First-principles data

With r2SCAN on HSE06 geometries, we obtain for Ni on Hf's site in monoclinic HfO2 [P21/c] (charge 0, spin 1, about C1 symmetry, nucleus: O with 3 Hf at 2.04 to 2.18 Å, 4.02 Å from the atom with the most spin) (remark: the ground state is unsure) a ¹⁷O quadrupole coupling constant of 1.21 MHz and a spin density integrated over the atom's Voronoi cell of 0.058 electrons.
With r2SCAN on HSE06 geometries, we obtain for the B(Si) defect in alpha-quartz silica [P3221, trigonal] (charge +1, spin 1, about C2 symmetry, nucleus: O with 1 B at 1.41 Å and 1 Si at 1.66 Å, 2.2 Å from the atom with the most spin, mean of 2 alike) (remark: a lower, rearranged state exists; HSE06, which gave the structure, may spread the hole too far) a ¹⁷O quadrupole coupling constant of 5.76 MHz and a spin density integrated over the atom's Voronoi cell of 0.333 electrons.
With PBEsol on HSE06 geometries, we obtain for the Cu(i) defect in alpha-alumina (charge 0, spin 1/2, about C1 symmetry, nucleus: O with 4 Al at 1.84 to 2.10 Å and 1 Cu at 2.35 Å, 2.1 Å from the atom with the most spin) (remark: this charge is never the stable one; the sign means little, as η is near 1) a ¹⁷O quadrupole coupling constant of 2.00 MHz.